compound  space group  case  theory  remark  result
4H-SiC  P63mc  F on C's site, 4H polytype, charge +1, on the C site with 4 Si at 1.89 Å  DFT-r2SCAN  such values missed their lab check  mean C 1s BE shift vs. defect-free bulk in the initial-state approximation (3 atoms 2.6 Å from the defect centre, lower-valued of 2 groups at this distance) 0.44 eV; C 1s BE shift vs. defect-free bulk in the initial-state approximation (single atom 2.6 Å from the defect centre, higher-valued of 2 environments at this distance) 0.48 eV; mean C 1s BE shift vs. defect-free bulk in the initial-state approximation (2 atoms 3.1 Å from the defect centre, lower-valued of 2 groups at this distance) 0.72 eV; C 1s BE shift vs. defect-free bulk in the initial-state approximation (single atom 3.1 Å from the defect centre, higher-valued of 2 environments at this distance) 0.80 eV; C 1s binding energy shift relative to defect-free bulk in the initial-state approximation (single atom 3.2 Å from the defect centre) 0.85 eV
C  Fd-3m  Sn on C's site, charge 0  DFT-r2SCAN  such values missed their lab check  mean initial-state C 1s binding energy shift of 4 atoms at 1.9 Å from the defect centre, relative to the pristine crystal -1.37 eV; mean initial-state C 1s binding energy shift of 11 atoms at 2.6 Å from the defect centre, relative to the pristine crystal 0.12 eV; mean initial-state C 1s binding energy shift of 4 atoms at 3.0 Å from the defect centre, relative to the pristine crystal 0.17 eV